Calculated properties

Formula, Symmetry, Theory, Remark, Result
MgMn3F8, "Pm-3m, #221", r²SCAN+U, -, mean Mn spin magnetic moment including the spin polarization it induces 5 μ_B
HfTiGa2, "I41md, #109", DFT (r2SCAN), "With all its spins parallel, the crystal lies 10 meV per spin above this order in r2SCAN, which is far less than in the model. So its spins don't follow the model, and none of these values can be relied on", mean Ti spin magnetic moment including the spin polarization it induces 0.54 μ_B
Sr5Ca6La, Immm, DFT (r2SCAN), "With all its spins parallel, the crystal lies 14 meV per spin above this order in r2SCAN, which is far less than in the model. So its spins don't follow the model, and none of these values can be relied on", mean La spin magnetic moment including the spin polarization it induces 2.31 μ_B
Gd(SO3)F, "P21/m, #11", DFT (r2SCAN), -, mean Gd spin magnetic moment including the spin polarization it induces 7 μ_B
Ba2GdSbO6, "R-3, #148", DFT (r2SCAN), -, mean Gd spin magnetic moment including the spin polarization it induces 7 μ_B
NaTl2TiCl6, P-1, r²SCAN+U+rVV10, -, mean Ti spin magnetic moment including the spin polarization it induces 1 μ_B
CoAs2O6, "P-31m, #162", r²SCAN+U, -, mean Co spin magnetic moment including the spin polarization it induces 3 μ_B
Gd3AlVS7, P63, DFT (r2SCAN), -, mean Gd spin magnetic moment including the spin polarization it induces 6.99 μ_B; mean V spin magnetic moment including the spin polarization it induces 2.75 μ_B
InCrF3, "P-1, #2", r²SCAN+U+rVV10, -, mean Cr spin magnetic moment including the spin polarization it induces 4 μ_B
sodium ferric sulfate (NaFe(SO4)2), "C2/m, #12", r²SCAN+U, -, mean Fe spin magnetic moment including the spin polarization it induces 5 μ_B
LaMnInS3, "Pnma, #62", DFT (r2SCAN), -, mean Mn spin magnetic moment including the spin polarization it induces 4.89 μ_B
AlVMoO6, "P42nm, #102", r²SCAN+U, -, mean V spin magnetic moment including the spin polarization it induces 1 μ_B; mean Mo spin magnetic moment including the spin polarization it induces 1 μ_B
Ti4RuBi2, "I4/mcm, #140", DFT (r2SCAN), -, mean Ti spin magnetic moment including the spin polarization it induces 0.50 μ_B
Ca3OsN3, "P63/m, #176", DFT (r2SCAN), -, mean Os spin magnetic moment including the spin polarization it induces 1.75 μ_B
chromic fluoride (CrF3), "C2/m, #12", r²SCAN+U+rVV10, -, mean Cr spin magnetic moment including the spin polarization it induces 3 μ_B
dichromium pentoxide (Cr2O5), "Pmmn, #59", DFT (r2SCAN), -, mean Cr spin magnetic moment including the spin polarization it induces 0.75 μ_B
EuMg2OsH8, "P-3m1, #164", r²SCAN+U, -, mean Eu spin magnetic moment including the spin polarization it induces 7 μ_B
Mn3Fe, Cmcm, DFT (r2SCAN), -, mean Fe spin magnetic moment including the spin polarization it induces 2.28 μ_B
MgMnTeO6, "P-31c, #163", r²SCAN+U, -, mean Mn spin magnetic moment including the spin polarization it induces 3 μ_B
LiIn2CrF6, Fm-3m, r²SCAN+U, -, mean Cr spin magnetic moment including the spin polarization it induces 3 μ_B
KAgFe2Br8, "P-3, #147", r²SCAN+U+rVV10, -, mean Fe spin magnetic moment including the spin polarization it induces 5 μ_B
AgBiMnCl6, "P-31c, #163", r²SCAN+U+rVV10, -, mean Mn spin magnetic moment including the spin polarization it induces 5 μ_B
ZrVO4, P21/c, r²SCAN+U, -, mean V spin magnetic moment including the spin polarization it induces 1 μ_B
BaMnGa3, "Pm-3m, #221", DFT (r2SCAN), -, mean Mn spin magnetic moment including the spin polarization it induces 1.71 μ_B
PdAlCrO6, "P42nm, #102", DFT (r2SCAN), -, mean Cr spin magnetic moment including the spin polarization it induces 1 μ_B
Y2CrCoSi2C, Cm, DFT (r2SCAN), -, mean Cr spin magnetic moment including the spin polarization it induces 1.44 μ_B; mean Co spin magnetic moment including the spin polarization it induces 0.35 μ_B
CaMn3Br8, "R-3m, #166", r²SCAN+U+rVV10, -, mean Mn spin magnetic moment including the spin polarization it induces 5 μ_B
Nb6VAl, "Cmmm, #65", DFT (r2SCAN), -, mean V spin magnetic moment including the spin polarization it induces 1.32 μ_B
Ba3VO5, "I4/mcm, #140", r²SCAN+U, -, mean V spin magnetic moment including the spin polarization it induces 1 μ_B
K3NiO2, P42/mnm, DFT (r2SCAN), -, mean Ni spin magnetic moment including the spin polarization it induces 1 μ_B
SrMoSiO5, C2/c, r²SCAN+U, -, mean Mo spin magnetic moment including the spin polarization it induces 2 μ_B
kutnohorite CaMn(CO3)2, -, r²SCAN+U, -, mean Mn spin magnetic moment including the spin polarization it induces 5 μ_B